DFT results

At the r2SCAN level, Ni3Cu2Al2 (C2/m) shows a ρλ figure of merit along the worst transport axis of 12.7 ×10⁻¹⁶ Ω m².
At the r2SCAN level, InGa₄ (I4/mmm) shows a ρλ figure of merit along the worst transport axis of 16.9 ×10⁻¹⁶ Ω m².
According to r2SCAN, MgIr₂Zn₃Ge₂ (P3m1) has a ρλ figure of merit along the worst transport axis of 193 ×10⁻¹⁶ Ω m².
At the r2SCAN level, Nb₃AuC (Cmcm) shows a ρλ figure of merit along the worst transport axis of 26.9 ×10⁻¹⁶ Ω m².
According to r2SCAN, Ti₃Ni₄P₄ (Immm) has a ρλ figure of merit along the worst transport axis of 20.8 ×10⁻¹⁶ Ω m².
According to r2SCAN, U2PS (R-3m) has a ρλ figure of merit along the worst transport axis of 16.3 ×10⁻¹⁶ Ω m² and a degree of spin polarization of the current of -55 %.
At the r2SCAN level, LaPtSnH₂ (P6₃/mmc) shows a ρλ figure of merit along the worst transport axis of 28.2 ×10⁻¹⁶ Ω m².
According to r2SCAN, Ta₄Mo₂Ga₃C₃ (C2/c) has a ρλ figure of merit along the worst transport axis of 32.0 ×10⁻¹⁶ Ω m².
At the r²SCAN+rVV10 level, Ni₂FeSe₃ (P2₁/m) shows a ρλ figure of merit along the worst transport axis of 52.0 ×10⁻¹⁶ Ω m² and a degree of spin polarization of the current of 41 %.
At the r2SCAN level, Mg₂InN (R3̄m) shows a ρλ figure of merit along the worst transport axis of 71.3 ×10⁻¹⁶ Ω m².
At the r2SCAN level, PdPtIn (P2₁/m) shows a ρλ figure of merit along the worst transport axis of 11.8 ×10⁻¹⁶ Ω m².
According to r²SCAN+rVV10, Y₂BiSb (R3̄m) has a ρλ figure of merit along the worst transport axis of 71.9 ×10⁻¹⁶ Ω m².